gaseous Sc(OMe)3⁺, doublet, cation of: trimethoxoscandium by ωB97X-D3(BJ) => shortest Sc–O bond length (central atom to ligand) 1.815 angstrom, longest Sc(center)–O(ligand) distance 2.156 angstrom, smallest O–Sc–O bond angle 114 deg, widest O–Sc–O angle 125 deg